According to r2SCAN, As2BiGa4P (#38) has an E_f of -0.28 eV per atom. According to WC, I3KSr (#63) (at 4 GPa) has a calculated direct band gap of 3.662 eV. At the r2SCAN level, Au2GaY2 (#65) shows a cell volume per atom of 22.2 Å^3/atom. At the PBEsol level, Br3ClCs2Hg (#8) (remark: doubtful: it relaxed to a cell whose proportions differ from the given one's by over 8%) shows a direction-averaged hole mass mh (harmonic mean) of 2.280 m_0. According to PBEsol, GeSi4Sn3 (#25) (+1.6% biaxial strain in the (010) plane) has a lowest ω_opt(Γ) (< 0 if imaginary) of 62.64 1/cm. At the PBEsol level, LaNa2Te4Y (#10) (remark: doubtful) shows a one-third of the trace of the high-frequency dielectric tensor of 7.562 and a static refractive index n(0) averaged over directions of 2.750. At the r2SCAN level, CdHg3Se6Zn2 (#1) shows a density of 6.775 g/cm^3, an average nearest-neighbor distance of 2.526 Å, a length of lattice vector a of 7.341 Å, a b-axis lattice constant of 7.343 Å, a c-axis length of 7.362 Å and an average bond length from Cd to its 4 closest atoms of 2.649 Å. At the LAK level, Nb6NiPt (#200) shows an electronic DOS in a window of about ±0.2 eV centered on the Fermi energy of 1.036 states/eV per atom. At the HLE17 level, ScInY2N4 (C2/m) shows a CBM effective mass of 0.44 m_0. According to GFN1-xTB (tight binding), Nb11Os (#71) has a cell volume per atom of 18.3 Å^3/atom. At the HSE06 level, AlBaMgSn2 (#119) shows a cell volume per atom of 28.3 Å^3/atom. According to MACE-MPA-0 (machine-learned potential), As4Bi4CdHg3 (#156) (remark: doubtful: it relaxed to a cell whose proportions differ from the given one's by over 8%) has a cell volume per atom of 30.5 Å^3/atom. According to DD-r2SCANH, CMgN2 (#166) (+1% uniaxial strain along [0001], other dimensions held) has a calculated electronic band gap of 6.47 eV. According to r2SCAN, InGa5AlP7 (R3m) has a lowest ω_opt(Γ) (< 0 if imaginary) of 41.35 1/cm. According to r2SCAN+D3(BJ), S4WZr (#10) has a mean W-site bond distance (CN = 6) of 2.438 Å. According to optPBE-vdW, InO4Os (#14) (remark: doubtful) has a cell volume per atom of 12.3 Å^3/atom.